Computed values

ML PtSe2 atop polar ML CuInP2Se6, √3×√3 on 1×1 cells, rotated by 30°, the polar layer strained to fit, the polar layer's dipole towards PtSe2, which lies on its side with the Cu by optB86b-vdW (remark: not checked against measurements; sensitive to the choice of valence shells) -> interlayer binding energy 22.97 meV/Å², interlayer gap Δz between the interfacial atomic planes 3.010 Å
AbA/BcB/CaC/AbA/CaC/BcB-stacked 6-layer WSe2, sites lettered from the bottom, anions in capitals by rev-vdW-DF2 (remark: not checked against measurements; sensitive to the choice of valence shells) -> interlayer binding energy Eb per interface 22.50 meV/Å²
bilayer of GaSe-type Ga2SSe (S-Ga-Ga-Se from the bottom) on GaSe sliding from AbbA BaaB to AbbA CbbC stacking, sites lettered from the bottom, anions in capitals, strained to a common lattice by rev-vdW-DF2 (remark: not checked against measurements; sensitive to the choice of valence shells) -> interlayer binding energy (in AbbA CbbC stacking) 15.57 meV/Å², barrier to interlayer sliding starting from AbbA CbbC stacking 16.19 meV per unit cell, sliding barrier per area (out of AbbA CbbC stacking) 1.340 meV/Å², ΔEs per unit cell, starting from AbbA BaaB stacking 12.45 meV per unit cell, peak interlayer shear stress (out of AbbA CbbC stacking) 314 MPa
a stack of MoS2, MoS2 and WS2 (bottom to top) in AbA BaB AbA stacking, sites lettered from the bottom, anions in capitals, strained to a common lattice by optB86b-vdW (remark: not checked against measurements; this method probably binds layers somewhat too strongly) -> interlayer binding energy Eb per interface 25.32 meV/Å²
AbA/BcB/CaC/AbA/CaC/BcB-stacked 6-layer MoS2, sites lettered from the bottom, anions in capitals by LDA (remark: not checked against measurements; the LDA lacks long-range dispersion) -> interlayer binding energy Eb per interface 12.57 meV/Å²
bilayer of α-In2Se3-type In2Te3 (fourfold side up) on α-In2Se3-type In2Te3 (fourfold side down) sliding from AbBcA BcAaB to AbBcA CaBbC stacking, sites lettered from the bottom, anions in capitals by LDA (remark: not checked against measurements; a layer's own planes slip at some shifts, so it may keep its form only by symmetry; the LDA lacks long-range dispersion) -> interlayer binding energy (in AbBcA BcAaB stacking) 16.17 meV/Å²
6-layer stack of BN in Ab Ca Bc Ca Ab Bc stacking, sites lettered from the bottom, anions in capitals by LDA (remark: not checked against measurements; the LDA lacks long-range dispersion) -> interlayer binding energy Eb per interface 10.28 meV/Å²
monolayer BN on a polar monolayer of CuBiP2Se6, √7×√7 on 1×1 cells, rotated by 19°, the polar layer strained to fit, the polar layer's dipole towards BN, which lies on its side with the Cu by optB86b-vdW (remark: not checked against measurements; sensitive to the choice of valence shells) -> interlayer binding energy 19.30 meV/Å², interlayer gap Δz between the interfacial atomic planes 3.410 Å
PtSe2(1L)/In2Te3(1L) stack (polar In2Te3, α-In2Se3 prototype), 2×2 on √3×√3 cells, rotated by 30°, the polar layer strained to fit, the polar layer's dipole away from PtSe2, which lies on its sixfold side by optB86b-vdW (remark: not checked against measurements; sensitive to the choice of valence shells) -> interlayer binding energy 18.03 meV/Å², interlayer gap Δz between the interfacial atomic planes 3.310 Å
bilayer of H-WSTe (S-W-Te from the bottom) sliding from AbA BcB to AbA CaC stacking, sites lettered from the bottom, anions in capitals by optB86b-vdW (remark: not checked against measurements; rough, as the gap is nearly or fully closed; sensitive to the choice of valence shells) -> interlayer binding energy (in AbA BcB stacking) 26.42 meV/Å², sliding barrier out of AbA BcB stacking 25.95 meV per unit cell, sliding barrier per area (out of AbA BcB stacking) 2.680 meV/Å², interlayer sliding barrier starting from the AbA CaC configuration 9.19 meV per unit cell, peak interlayer shear stress (out of AbA BcB stacking) 630 MPa
GaSe multilayer of 4 layers stacked AbbA-CaaC-BccB-CbbC, sites lettered from the bottom, anions in capitals by r2SCAN+rVV10 (remark: not checked against measurements) -> interlayer binding energy Eb per interface 15.02 meV/Å², electrostatic potential of the top vacuum region relative to the bottom one 35.3 mV, 2D sheet polarization normal to the plane (positive toward the top) 0.313 pC/m
ML PtS2 atop polar ML CuBiP2S6, √3×√3 on 1×1 cells, rotated by 30°, the polar layer strained to fit, the polar layer's dipole away from PtS2, which lies on its side without the Cu by optB86b-vdW (remark: not checked against measurements; this method probably binds layers somewhat too strongly) -> interlayer binding energy 21.34 meV/Å²
WS2 (N = 5) in the AbA–CaC–BcB–AbA–BaB stacking order, sites lettered from the bottom, anions in capitals by optB86b-vdW (remark: not checked against measurements; this method probably binds layers somewhat too strongly) -> interlayer binding energy Eb per interface 25.18 meV/Å²
a bilayer of α-In2Se3-type Ga2S3 (fourfold side down) on α-In2Se3-type Ga2S3 (fourfold side up) sliding from AcBbA BcCaB to AcBbA CaAbC stacking, sites lettered from the bottom, anions in capitals by rev-vdW-DF2 (remark: not checked against measurements; this method probably binds layers somewhat too strongly) -> interlayer binding energy 15.92 meV/Å²
a stack of α-In2Se3-type In2S3 (fourfold side down), α-In2Se3-type In2S3 (fourfold side down) and α-In2Se3-type In2S3 (fourfold side up) (bottom to top) in AbBcA BaAcB AcBbA stacking, sites lettered from the bottom, anions in capitals by rev-vdW-DF2 (remark: not checked against measurements; rough, as the gap is nearly or fully closed; this method probably binds layers somewhat too strongly) -> interlayer binding energy Eb per interface 16.78 meV/Å²
a bilayer of BiTeI (Te-Bi-I from the bottom) sliding from AbC AbC to AbC BcA stacking, sites lettered from the bottom, anions in capitals by optB86b-vdW (remark: not checked against measurements; sensitive to the choice of valence shells) -> interlayer binding energy in AbC AbC stacking 17.95 meV/Å², sliding barrier starting from the AbC AbC stacking configuration 26.58 meV per unit cell, ΔEb/A for sliding out of AbC AbC stacking 1.629 meV/Å², interlayer sliding barrier out of the AbC BcA stacking 16.47 meV per unit cell, maximum lateral shear stress between the layers, starting from AbC AbC stacking 318 MPa